Simulation summary

| compound | space group | case | theory | remark | result |
|---|---|---|---|---|---|
| wurtzite GaN | P63mc | Sn on Ga's site next to interstitial F, charge 0, Cs symmetry, local vibrational mode: the 3rd highest of 6, mostly of atoms other than the defect's F | DFT-r2SCAN | may lie within the host's longitudinal optical band | harmonic vibrational wavenumber 785 1/cm; harmonic vibrational frequency with one ¹⁴N atom 2.35 Å from the defect's F replaced by ¹⁵N 765 1/cm |
| (101)-oriented alpha-cristobalite SiO2 with 4.9 Q3 Si-OH surface sites per nm² | - | band of the bend of OH bonded to Si (mixed with the Si-O stretch of OH bonded to Si; motion of the slab's own bonds; one mode per cell) at the reacting site after the step Hf-O-H* + SiMe3(NMe2) → Hf-O-SiMe3* + HNMe2 (earlier: HfCl4 binds at O-H and loses Cl as HCl, then H2O replaces the grafted group's Cl with OH, releasing HCl (three times)), simulation cell of 1.6 nm² | DFT-PBEsol | such values missed their lab check in r2SCAN+rVV10; another conformer than in r2SCAN+rVV10; the product may have lower forms | ω_harm 1111 1/cm |
| amorphous InGaZnO4 with 6.9 OH per nm² | - | band of the O-H stretch of OH bonded to Ga and In (one mode per cell) at the reacting site before the step O-H* + WF6 → O-WF5* + HF, 1.2 nm² cell | r2SCAN+rVV10 | such values missed their lab check in r2SCAN+rVV10; one small patch, and a learned potential made the glass | ω_harm 3772 1/cm; anharmonic vibrational frequency in the Morse approximation 3586 1/cm; harmonic wavenumber with deuterium substituted for hydrogen 2746 1/cm |
| clean Ru(0001) | - | band of the antisymmetric W-F stretch of F bonded to Ru and W (the higher in wavenumber of 2 such; one mode per cell) at the reacting site after the step WF6 → WF5* + F*, simulation cell of 1.0 nm² | r2SCAN+rVV10 | such values missed their lab check in r2SCAN+rVV10; the product may have lower forms | ω_harm 483 1/cm |
| zircon (ZrSiO4) | - | La incorporated on the Zr sublattice next to H in an interstitial position, charge 0, C1 symmetry, local vibrational mode: the 3rd highest of 4, mostly of atoms other than the defect's H, in a phonon gap | HSE06 at r2SCAN's lattice | its lab check passed, but had no case like this | harmonic vibrational frequency (96-site supercell, single k-point) 784 1/cm |
| gallium phosphide | - | S incorporated on the P sublattice next to H in an interstitial position, charge 0, C3v symmetry, local vibrational mode: the 2nd highest of 3 found about its light atoms, a bend or wag of H across its bond to Ga, 2-fold degenerate | DFT-r2SCAN | - | harmonic vibrational wavenumber 820 1/cm; harmonic vibrational frequency (64-site supercell, single k-point) 804 1/cm; wavenumber ν̃ in the harmonic approximation for ²H on the defect's H site 589 1/cm |
| hydroxylated monoclinic HfO2(001) (bridging OH density 7.6 nm⁻²) | - | band of the O-H stretch of OH bonded to two Hf (2 modes per cell) at the reacting site after the step O-H* + O-HfCl3* → (O)2HfCl2* + HCl (earlier: HfCl4 binds at O-H and loses Cl as HCl; one surface proton had also moved), simulation cell of 1.1 nm² | rev-vdW-DF2 | such values missed their lab check in r2SCAN+rVV10; the product may have lower forms | harmonic freq. (intensity-weighted avg.) 3697 1/cm |
| AlN(10-10) with NH2 and H coadsorbed one per site on all first-layer Al and N atoms respectively | - | band of the wag of NH2 bonded to Al (mixed with the rock of NH2 bonded to Al; the higher in wavenumber of 2 such; one mode per cell) at the reacting site after the step N-H* + HfCl4 → N-HfCl3* + HCl, simulation cell of 0.9 nm² | HSE06-D3(BJ) | the product may have lower forms | ω_harm 671 1/cm |
| bare Si(100), with buckled dimers (p(2×2)) | - | band of the antisymmetric C-H stretch of CH3 bonded to N (mixed with the C-H stretch of CH3 bonded to N; the lower in wavenumber of 2 such; 2 modes per cell) at the reacting site after the step HfCp(NMe2)3 → Hf(C5H5)(NMe2)2* + NMe2*, 1.2 nm² cell | r2SCAN+rVV10 | the product may have lower forms | harmonic freq. (intensity-weighted avg.) 2991 1/cm; anharmonic vibrational frequency in the Morse approximation 2855 1/cm; harmonic wavenumber with deuterium substituted for hydrogen 2214 1/cm |
| indium phosphide | - | P on the In site next to S incorporated on the P sublattice, charge +1, C3v symmetry, local vibrational mode: the highest of 6 found about its light atoms, 2-fold degenerate | RPBE at r2SCAN's lattice | further local modes may be missing | harmonic vibrational frequency (64-site supercell, single k-point) 387 1/cm |
| hydroxylated alpha-Al2O3 (0001) carrying 15.3 × 10¹⁴ bridging OH/cm² | - | gain peak (mostly the antisymmetric deformation of CH3 bonded to Al) in the infrared difference spectrum (after less before, reacting groups only, field normal to the surface, 20 cm-1 line width) of the step O-SiMe3* + AlMe3 → O-AlMe2* + SiMe4 (earlier: SiMe3(NMe2) binds at O-H and loses NMe2 as HNMe2), simulation cell of 1.4 nm² | r2SCAN+rVV10 | such values missed their lab check in r2SCAN+rVV10; the product may have lower forms | ω_harm 1467 1/cm |
| Si3N4 (amorphous, surface NH2: 4.3 nm⁻², surface NH: 4.3 nm⁻²) | - | band of the Si-N stretch of NH2 bonded to Si (mixed with the motion of the slab's own bonds; the higher in wavenumber of 2 such; 2 modes per cell) at the reacting site after the step N-H* + SiMe3(NMe2) → N-SiMe3* + HNMe2, simulation cell of 1.2 nm² | rev-vdW-DF2 | such values missed their lab check in r2SCAN+rVV10; one small patch, and a learned potential made the glass; the product may have lower forms | harmonic freq. (intensity-weighted avg.) 835 1/cm |
| clean Mo(110) | - | band of the symmetric Mo-B stretch of B bonded to four Mo (one mode per cell) at the reacting site after the step BH3 → BH2* + H*, simulation cell of 1.1 nm² | r2SCAN+rVV10 | such values missed their lab check in r2SCAN+rVV10; the product may have lower forms | ω_harm 535 1/cm; harmonic wavenumber with deuterium substituted for hydrogen 503 1/cm |
| germanium | - | C substitutional next to O in an interstitial position, at the measured lattice, charge 0, Cs symmetry, local vibrational mode: the 2nd highest of 5 | RPBE | - | harmonic vibrational frequency (64-site supercell, single k-point) 609 1/cm |
| clean Pt(111) | - | band of the Pt-O stretch of O bonded to Pt and Ru (mixed with the symmetric Pt-O stretch of O bonded to three Pt; 2 modes per cell) at the reacting site after the step RuO4 → RuO3* + O*, simulation cell of 1.1 nm² | r2SCAN+rVV10 | such values missed their lab check in r2SCAN+rVV10; the product may have lower forms | harmonic freq. (intensity-weighted avg.) 454 1/cm |
| cubic Y2O3 | Ia-3 | Al on Y's site next to Hf on Y's site, charge 0, C1 symmetry, local vibrational mode: the highest of 2 found about its light atoms, mainly a stretch of O-Al | HSE06 at r2SCAN's lattice | its lab check passed, but had no case like this | harmonic vibrational wavenumber 688 1/cm |
| aluminum arsenide | - | O incorporated on the As sublattice next to Si incorporated on the Al sublattice, charge 0, C3v symmetry, local vibrational mode: the highest of 8, 2-fold degenerate | DFT-r2SCAN | - | harmonic vibrational wavenumber 502 1/cm; harmonic vibrational frequency (64-site supercell, single k-point) 506 1/cm; harmonic LVM frequency with the defect's ¹⁶O replaced by ¹⁸O 481 1/cm |
| fluorite calcium fluoride | - | Na incorporated on the Ca sublattice next to H in an interstitial position, charge 0, C2v symmetry, local vibrational mode: the 3rd highest of 4, a bend or wag of H across its bonds to F and F | DFT-r2SCAN | - | harmonic vibrational wavenumber 1089 1/cm; wavenumber ν̃ in the harmonic approximation for ²H on the defect's H site 789 1/cm |
| 4H-silicon carbide | - | P incorporated on the Si sublattice next to O in an interstitial position, 4H polytype, charge -1, Cs symmetry, local vibrational mode: the highest of 5, mostly of atoms other than the defect's O and P, in a phonon gap | RPBE at r2SCAN's lattice | its lab check passed, but had no case like this | harmonic vibrational wavenumber 702 1/cm |
| zinc-blende GaAs | F-43m | O on As's site next to a vacancy of Ga, charge 0, C3v symmetry, local vibrational mode: the only one, 2-fold degenerate | DFT-r2SCAN | a nearby empty level may soften the modes too much; another spin is lower in r2SCAN | harmonic vibrational wavenumber 413 1/cm; harmonic vibrational frequency (64-site supercell, single k-point) 414 1/cm; harmonic LVM frequency with the defect's ¹⁶O replaced by ¹⁸O 391 1/cm |